| Compound | Symmetry | Functional | Result |
|---|---|---|---|
| Cs2O2Pb | P-1, triclinic | r2SCAN+rVV10 shifted to the HSE06 gap | refractive index extrapolated to infinite wavelength 1.98; optical dielectric constant 3.93; refractive index at a wavelength of 589 nm 2.08; double refraction at long wavelengths 0.060; Δn(589 nm) 0.073; photon energy at which the direct absorption coefficient reaches 1 μm⁻¹ 3.18 eV |
| C21H14N4 | P-1, triclinic | r2SCAN+rVV10 shifted to the HSE06 gap | refractive index extrapolated to infinite wavelength 1.74; optical dielectric constant 3.03; refractive index at a wavelength of 589 nm 1.78; double refraction at long wavelengths 0.252; Δn(589 nm) 0.295; Abbe value 24 |
| Cl12NNbP2 | C2/c, monoclinic | r2SCAN+rVV10 shifted to the HSE06 gap | refractive index extrapolated to infinite wavelength 1.90; optical dielectric constant 3.60; refractive index at a wavelength of 589 nm 1.97; double refraction at long wavelengths 0.026; Δn(589 nm) 0.032; Abbe value 15 |
| ZnSi64 | P-43m | r2SCAN shifted to the HSE06 gap | refractive index extrapolated to infinite wavelength 4.29; optical dielectric constant 18.4; refractive index at a wavelength of 589 nm 3.77; photon energy at which the direct absorption coefficient reaches 1 μm⁻¹ 0.53 eV; calculated excess of the optical onset over the energy gap 0.37 eV; photon energy at which the direct absorption coefficient reaches 10 μm⁻¹ 0.68 eV |